Calculated properties

SiAs4Se8 (210) [F-43m] by r2SCAN+rVV10 (remark: perhaps lowered by a distortion) => surface energy 0.29 J/m2
Ga2CrSe4 [P-3m1] by r2SCAN+rVV10 => volume 23.5 Å³/atom
Hf2SnSiO8 [I-42m] by r²SCAN => net moment 0.00 μB/atom
Ba12HgPt5O18 [P-1] by HSE06 => volume 17.8 Å³/atom